Simulation summary

According to r2SCAN+rVV10, cerium-alloyed rutile TiO2 containing 4 Ce in place of Ti per 8 formula units (one quasi-random cell, stress-free, space group P1) (remark: not checked against measurements; the rutile cell is partly reconstructed) has a Ce effective coordination number of 6.2, a maximum Ce displacement from the ideal position of 0.62 Å and a maximum O displacement from the ideal position of 0.92 Å.

According to HSE06-D3(BJ)//r2SCAN+rVV10, gaseous InF2(CH3) (remark: only r2SCAN+rVV10 has a lab check's verdict) has a ΔE for 2 monomers → dimer, per dimer of -2.00 eV.

At the RPBE level, diffusion of the Si self-interstitial along the coincidence interface of tetragonal MoSi2(110) with β-Si3N4(0001) (matched at 3:1 surface cells, rotated by 29.9°, Si3N4 strained by 3.1% and 2.8%) (remark: the same calculation in r2SCAN missed its lab check; an idealized interface; may depend on the cell's width) shows a [-111] migration barrier of 1.69 eV, an E_a for in-plane migration perpendicular to [-111] of 1.69 eV, a lowest activation energy for migration along the boundary minus that in the bulk of 1.31 eV and a migration barrier in the easiest direction minus the bulk's, plus the segregation energy of -4.39 eV.

At the r2SCAN+rVV10 level, an MFM capacitor at 0 V (ferroelectric: tetragonal P4mm PbTiO3 (001), both electrodes: Ir (001)) (17 cation planes thick, ending in TiO2, fcc Ir strained to fit the film, abrupt single-domain model) (remark: the same calculation in HSE06 missed its lab check; carriers spilled into the film in r2SCAN+rVV10, so barriers and fields reflect a pinned band edge, not the interface) shows an electron Schottky barrier height with polarization pointing away from the interface of 0.50 eV, a conduction-band offset from the electrode Fermi level (P toward the interface) of -0.39 eV, a hole barrier Φ_h at the interface with negative bound polarization charge of 1.50 eV and an E_F − E_V at the interface that the polarisation points towards of 2.39 eV.

According to PBEsol on HSE06 geometries, the complex formed by a B-for-Si substitution and a vacancy on the N sublattice (B_Si–V_N) in sinoite (disilicon dinitride oxide) (charge -1, spin 1/2, about C1 symmetry, nucleus: Si with 1 O at 1.65 Å, 2 N at 1.74 to 1.77 Å and 1 Si at 2.48 Å, 3.43 Å from the atom with the most spin) (remark: this charge is never the stable one) has a net spin within the atom's Voronoi cell of 0.164 electrons.

According to RPBE-D3//r2SCAN+rVV10, MeNH2 adsorbed on hydroxylated α-Al2O3(0001), with 15.3 bridging OH per nm² (coverage 0.73 per nm², intact) (remark: not checked against measurements) has a binding energy to the surface (negative if bound) of -0.56 eV.

According to DFT (r2SCAN), wurtzite Al0.75Sc0.25N with P on 8.33% of the anion sites (stress-free, one quasi-random Al36Sc12P4N44 cell, single domain) (remark: the same calculation in r2SCAN+rVV10 missed its lab check) has a piezoelectric strain coefficient d33 of 12.2 pm/V, a piezoelectric strain coefficient d31 of -4.2 pm/V, a piezoelectric strain coefficient d15 of -2.0 pm/V and a piezoelectric strain coefficient d33,f of a laterally clamped film, along c of 8.53 pm/V.

According to r2SCAN on HSE06 geometries, a S-for-O substitution (S_O) in indium gallium zinc oxide (P2/m) (Ga and Zn ordered in rows, charge +3, spin 1/2, on the O site with 3 In and 1 Zn at a mean 2.12 Å, about C1 symmetry, nucleus: In with 6 O at 2.13 to 2.23 Å, 3.42 Å from the atom with the most spin) (remark: this charge is never the stable one; the isotropic part lacks core polarization) has a ¹¹⁵In isotropic hyperfine constant of -58.0 MHz and a ¹¹⁵In dipolar hyperfine coupling T (A∥ = A_iso + 2T) of -1.38 MHz.

According to r2SCAN+rVV10, the reaction O-H* + SiH4 → O-SiH3* + H2 (first ligand exchange) on α-cristobalite SiO2(101) with 4.9 single silanols per nm² (1.63 nm² cell) has a d(Si-O) of the new bond, product of 1.62 Å.

According to PBE0-D3(BJ)/SMD//B3LYP-D4, the aqueous oxidation of the Si-Si bond of Si(BH3⁻)(SiH3)(OH)-SiH3 (a cluster model of silicon with boron) by peracetic acid (3 further explicit waters, etchant at 1 mol/L, one-step oxidation) (remark: this method missed its lab check) has a Δ‡G at 25 °C (greatest increase from the reactants or any preceding local minimum) of 92.1 kJ/mol and a common logarithm of the transition-state theory (TST) rate per bond per second in 1 molar etchant at 25 °C of -3.4.

According to r2SCAN+rVV10, Ir(111) with adsorbed Cr(CO)6 and no other surface species or termination layer (coverage 0.98 per nm², intact) (remark: at best metastable, as a reacted form is lower in r2SCAN+rVV10) has a shortest non-bonded adsorbate O to surface Ir distance of 3.10 Å.

At the hybrid DFT (HSE06) level, an O atom (bonded to 3 Al at 1.81 to 1.85 Å; 2.6 Å from the defect's centre; 5.0 Å into the amorphous Al2O3 from the interface at the Ga face (0001) of GaN) at an O vacancy (charge +2; 3.6 Å into the amorphous Al2O3 from the interface at the Ga face (0001) of GaN) in a stack of Al2O3/GaN(0001) (remark: one small model of the interface; the glass has partly ordered; includes a wider rearrangement of the stack) shows an IAO-derived net atomic charge q(O) in the ground state of -0.88 e.

At the HSE06 ΔSCF on r2SCAN+rVV10 geometries level, an O atom (in C6H18N3O3Zr; bonded to 2 O) of the adsorbed product of the step O-Zr(NMe2)3* + O3 → O-Zr(NMe2)2(NMeCH2-OOOH)* (earlier: Zr(NMe2)4 binds at O-H and loses NMe2 as HNMe2) on hydroxylated monoclinic ZrO2(-111), with 4.5 bridging OH per nm² (coverage 0.75 per nm²) (remark: not checked against measurements; the product may have lower forms; less sure, as electrons probably drifted into a level that the hole pulls down) shows a core-level O 1s binding-energy shift (relative to O bonded to 2 O in gaseous O3) of -7.41 eV.

According to r2SCAN+rVV10, Pca2₁ Hf0.5Zr0.5O2 with 6.25% Ge on the cation sites ((001) film at -2% biaxial strain, one quasi-random Hf15Zr15Ge2O64 cell) has a volume/cation of 32.52 Å³, a mean polar displacement of the anions from their fluorite sites of 0.265 Å and an in-plane film stress, averaged over the two in-plane directions (tensile > 0) of -9.1 GPa.

According to r2SCAN+rVV10, a 5-atom molybdenum cluster supported on monolayer HfS2 in the 1T phase (unreacted with the surface) (remark: this method missed its lab check; rests on an intact structure that is metastable against reacting with the surface; the flat form isn't level) has an energy of the heaped or upright form less the flat-lying form of -0.07 eV.

According to DFT (r2SCAN), interstitial O at the metastable form of the coincidence interface of RuAl(110) with O-terminated α-quartz SiO2(0001) (one solute atom per 1.26 nm², matched at 10:6 surface cells, rotated by 0°, SiO2 strained by 1.1% and -1%) (remark: not checked against measurements; an idealized interface, with no sites tried inside the SiO2; the partner has distorted; the clean interface may be only metastable; may not be fully relaxed; the host has moments that may be an artifact; the interface was relaxed in a higher electronic state) has a most negative segregation energy from an interstitial site in bulk RuAl (negative if segregation is favoured) of -2.76 eV.